| formula | space group | method | remark | result |
|---|---|---|---|---|
| rhombohedral CaMg2GaN3 | R3m | DFT (r2SCAN) | - | static permittivity 12.2 |
| rhombohedral Zr2PCl2 | R-3m | r2SCAN, from the Fermi surface | - | mean plasma frequency 1.75 eV |
| rhombohedral AgBiTi2O6 | R3 | hybrid DFT (HSE06) | - | electronic permittivity 5.76; lowest optical vibration at Γ 65 cm⁻¹; highest vibration at Γ, with the longitudinal shift 841 cm⁻¹ |
| cubic LuRh3H4 | Pm-3m | DFT (r2SCAN) | - | net moment 0.00 μB/atom |
| LiAu3 | Pm-3m | isotropic Eliashberg theory in PBEsol | - | superconducting temperature by isotropic Eliashberg theory 0.0 K |
| tetragonal Ta2Pt2GaAl | P-4m2 | hybrid DFT (HSE06) | - | calculated band gap 1.29 eV |
| Zr2ZnGa3Al2 | I4mm | DFT (r2SCAN) | - | phonon-limited resistivity at 300 K 14.1 μΩ cm |
| hexagonal TiNb2MoN4 | P-6m2 | DFT (LDA) | - | density 8.01 g/cm³; states at Fermi level 0.36 per eV per atom |
| orthorhombic YSeI | Pmmn | DFT (r2SCAN) | - | mean electron mass 0.95 m_e |
| monoclinic Ag2MnZrS4 | Pm | a switching path (energies and Berry phases in r2SCAN+rVV10) | - | ideal switching field 84.0 MV/cm |
| monoclinic MgPH | C2 | DFT (r2SCAN) | without LO-TO splitting | top optical phonon 2387 cm-1 |
| tetragonal SrHgSbH | P4/nmm | DFT (r2SCAN) | - | energy of formation -0.52 eV/atom |
| Ba3WO5Cl2 | Imm2 | DFT (r2SCAN) | - | energy of formation -2.90 eV/atom |
| trigonal SrMgAsH | P3m1 | hybrid DFT (HSE06) | - | energy of formation -0.88 eV/atom |
| orthorhombic SbSeI | Pnma | r2SCAN, of the electrons alone | - | birefringence 0.918; refractive index 3.128 |
| CaMg2Sb2 | P-3m1 | rev-vdW-DF2 | - | calculated band gap 0.80 eV |